With HSE06 on r2SCAN geometries, we obtain for an O atom (bonded to 1 In and 2 Ga; 2.76 Å from the defect) at an O vacancy holding two H (charge 0; as two H on metals; the missing O was bonded to 2 In and 1 Ga; nearest metals In at 2.0 Å, Ga at 2.0 Å, In at 2.9 Å, Ga at 3.6 Å and Ga at 3.9 Å) in glassy InGaZnO4 (remark: such values missed their lab check; a learned potential made the glass; includes a lasting rearrangement of the glass) a ¹⁷O QCC (C_Q) of 5.09 MHz.